Computed values

Cs2PdS2 (Immm), (010) surface, 14.7 Å film
functional: HSE06
calculated E$_{g}$^dir: 1.967 eV

trigonal Sn$_{5}$S$_{6}$Se$_{4}$ (P3m1), neutral S antisite on the Se site (S$_{\mathrm{Se}}$) (site 2 of 4), 45 atoms per supercell, pure elements as reference
functional: HSE06+D3(BJ)
remark: doubtful: it includes the strain energy of another functional's geometry
formation energy E$_{f}$: -0.23 eV